At the r2SCAN level, GaAs [F-43m] (in tension along [210], other stresses relaxed) shows a distance between the Ga-As neighbours that the load stretches most (at 0% tensile strain) of 2.455 Å, a distance between the Ga-As neighbours that the load stretches most (at 1% tensile strain) of 2.462 Å, a distance between the Ga-As neighbours that the load stretches most (at 2.5% tensile strain) of 2.474 Å, a distance between the Ga-As neighbours that the load stretches most (at 5% tensile strain) of 2.495 Å, a distance between the Ga-As neighbours that the load stretches most (at 7.5% tensile strain) of 2.518 Å and a distance between the Ga-As neighbours that the load stretches most (at 10% tensile strain) of 2.545 Å.